First-principles data

amorphous Hf94Si6 oxynitride with 50% N was studied in r²SCAN+rVV10 (remark: a learned potential made the glass), where its mass density (ρ) equals 9.770 g/cm3, its elastic modulus equals 170 GPa, its average number of nearest neighbors per cation equals 5.82, its bond length (mean) equals 2.118 angstrom and its energy of formation equals -2.65 eV atom⁻¹.
Within r²SCAN+rVV10, amorphous Ge47S36Te17 (remark: a learned potential made the glass) is found to have a mass density (ρ) of 4.261 g/cm3, an elastic modulus of 30.0 GPa, a ⟨CN⟩ of 2.94, a bond length (mean) of 2.462 angstrom and an energy of formation of -0.105 eV atom⁻¹.
Within r²SCAN+rVV10, amorphous B39Mg30Si26P5 oxide (remark: a learned potential made the glass) is found to have a mass density (ρ) of 2.457 g/cm3, an elastic modulus of 70.2 GPa, an average number of nearest neighbors per cation of 3.94, a bond length (mean) of 1.702 angstrom and an energy of formation of -2.77 eV atom⁻¹.
Within r²SCAN+rVV10, non-crystalline (SiO2)0.649(Al2O3)0.216(B2O3)0.135 (remark: a learned potential made the glass) is found to have a mass density (ρ) of 2.329 g/cm3, an elastic modulus of 71.7 GPa, an average number of nearest neighbors per cation of 3.87, a bond length (mean) of 1.631 angstrom and an energy of formation of -2.92 eV atom⁻¹.
amorphous In90Mg10 oxide was studied in r²SCAN+rVV10 (remark: a learned potential made the glass), where its mass density (ρ) equals 6.567 g/cm3, its elastic modulus equals 111 GPa, its average number of nearest neighbors per cation equals 5.46, its bond length (mean) equals 2.144 angstrom and its energy of formation equals -1.87 eV atom⁻¹.
non-crystalline TiO2–TeO2 (90 mol% TiO2, 10 mol% TeO2) was studied in r²SCAN+rVV10 (remark: a learned potential made the glass), where its mass density (ρ) equals 4.141 g/cm3, its elastic modulus equals 113 GPa, its average number of nearest neighbors per cation equals 5.51, its bond length (mean) equals 1.948 angstrom and its energy of formation equals -3.06 eV atom⁻¹.
non-crystalline Si0.61Mg0.39O0.98N0.42 was studied in r²SCAN+rVV10 (remark: a learned potential made the glass), where its mass density (ρ) equals 2.829 g/cm3, its elastic modulus equals 126 GPa, its average number of nearest neighbors per cation equals 4.29, its bond length (mean) equals 1.840 angstrom and its energy of formation equals -2.37 eV atom⁻¹.
amorphous Si69Y17La14 oxynitride with 60% N was studied in r²SCAN+rVV10 (remark: a learned potential made the glass), where its mass density (ρ) equals 3.999 g/cm3, its elastic modulus equals 137 GPa, its average number of nearest neighbors per cation equals 4.87, its bond length (mean) equals 2.052 angstrom and its energy of formation equals -2.08 eV atom⁻¹.
a-Fe70B6P17C7 (at.%) was studied in r2SCAN (remark: a learned potential made the glass), where its mass density (ρ) equals 6.963 g/cm3, its ⟨CN⟩ equals 11.5, its bond length (mean) equals 2.479 angstrom and its energy of formation equals -0.0256 eV atom⁻¹.
non-crystalline B0.5Si0.5O1.07N0.46 was studied in r²SCAN+rVV10 (remark: a learned potential made the glass), where its mass density (ρ) equals 2.178 g/cm3, its elastic modulus equals 76.3 GPa, its average number of nearest neighbors per cation equals 3.49, its bond length (mean) equals 1.554 angstrom and its energy of formation equals -2.14 eV atom⁻¹.
Within r²SCAN+rVV10, non-crystalline (ZnO)0.56(SiO2)0.24(WO3)0.2 (remark: a learned potential made the glass) is found to have a mass density (ρ) of 4.938 g/cm3, an elastic modulus of 59.3 GPa, an average number of nearest neighbors per cation of 4.30, a bond length (mean) of 1.865 angstrom and an energy of formation of -2.15 eV atom⁻¹.
amorphous Ge37Te63 was studied in r²SCAN+rVV10 (remark: a learned potential made the glass), where its mass density (ρ) equals 5.430 g/cm3, its elastic modulus equals 23.4 GPa, its ⟨CN⟩ equals 2.81, its bond length (mean) equals 2.702 angstrom and its energy of formation equals 0.0585 eV atom⁻¹.
Within r²SCAN+rVV10, non-crystalline SiO0.26N1.16 (remark: a learned potential made the glass) is found to have a mass density (ρ) of 2.994 g/cm3, an elastic modulus of 235 GPa, an average number of nearest neighbors per cation of 4.02, a bond length (mean) of 1.726 angstrom and an energy of formation of -1.34 eV atom⁻¹.
non-crystalline (ZnO)0.847(In2O3)0.058(SiO2)0.095 was studied in r²SCAN+rVV10 (remark: a learned potential made the glass), where its mass density (ρ) equals 5.453 g/cm3, its elastic modulus equals 92.8 GPa, its average number of nearest neighbors per cation equals 4.34, its bond length (mean) equals 1.982 angstrom and its energy of formation equals -1.75 eV atom⁻¹.
Within r²SCAN+rVV10, non-crystalline Te50S30Si20 (remark: a learned potential made the glass) is found to have a mass density (ρ) of 3.983 g/cm3, an elastic modulus of 15.7 GPa, a ⟨CN⟩ of 2.48, a bond length (mean) of 2.440 angstrom and an energy of formation of -0.235 eV atom⁻¹.
amorphous Ca70Zr22Co8 was studied in r2SCAN (remark: a learned potential made the glass), where its mass density (ρ) equals 2.443 g/cm3, its ⟨CN⟩ equals 12.1, its bond length (mean) equals 3.650 angstrom and its energy of formation equals 0.131 eV atom⁻¹.
Within r²SCAN+rVV10, non-crystalline (Ta2O5)0.905(SiO2)0.095 (remark: a learned potential made the glass) is found to have a mass density (ρ) of 7.211 g/cm3, an elastic modulus of 89.2 GPa, an average number of nearest neighbors per cation of 5.47, a bond length (mean) of 1.936 angstrom and an energy of formation of -3.01 eV atom⁻¹.
non-crystalline Si0.5La0.3B0.2O1.48N0.18 was studied in r²SCAN+rVV10 (remark: a learned potential made the glass), where its mass density (ρ) equals 3.808 g/cm3, its elastic modulus equals 69.6 GPa, its average number of nearest neighbors per cation equals 4.72, its bond length (mean) equals 2.010 angstrom and its energy of formation equals -2.92 eV atom⁻¹.
Within r²SCAN+rVV10, non-crystalline Hf0.75Lu0.25O0.75N0.75 (remark: a learned potential made the glass) is found to have a mass density (ρ) of 10.06 g/cm3, an elastic modulus of 166 GPa, an average number of nearest neighbors per cation of 5.80, a bond length (mean) of 2.173 angstrom and an energy of formation of -2.71 eV atom⁻¹.
Within r²SCAN+rVV10, non-crystalline Sb40S30Ge20Ga10 (remark: a learned potential made the glass) is found to have a mass density (ρ) of 4.886 g/cm3, an elastic modulus of 36.9 GPa, a ⟨CN⟩ of 3.14, a bond length (mean) of 2.575 angstrom and an energy of formation of -0.136 eV atom⁻¹.
Within r²SCAN+rVV10, non-crystalline (ZnO)0.5(GeO2)0.25(WO3)0.2(SiO2)0.05 (remark: a learned potential made the glass) is found to have a mass density (ρ) of 5.231 g/cm3, an elastic modulus of 58.5 GPa, an average number of nearest neighbors per cation of 4.47, a bond length (mean) of 1.891 angstrom and an energy of formation of -1.90 eV atom⁻¹.
amorphous As50Sb18Te32 was studied in r²SCAN+rVV10 (remark: a learned potential made the glass), where its mass density (ρ) equals 5.490 g/cm3, its elastic modulus equals 24.9 GPa, its ⟨CN⟩ equals 2.74, its bond length (mean) equals 2.664 angstrom and its energy of formation equals 0.0901 eV atom⁻¹.
Within r²SCAN+rVV10, non-crystalline (HfO2)0.684(La2O3)0.164(Nb2O5)0.151 (remark: a learned potential made the glass) is found to have a mass density (ρ) of 7.324 g/cm3, an elastic modulus of 101 GPa, an average number of nearest neighbors per cation of 6.45, a bond length (mean) of 2.202 angstrom and an energy of formation of -3.54 eV atom⁻¹.
non-crystalline Ge5As27Se68 (at.%) was studied in r²SCAN+rVV10 (remark: a learned potential made the glass), where its mass density (ρ) equals 4.314 g/cm3, its elastic modulus equals 14.1 GPa, its ⟨CN⟩ equals 2.37, its bond length (mean) equals 2.408 angstrom and its energy of formation equals -0.0425 eV atom⁻¹.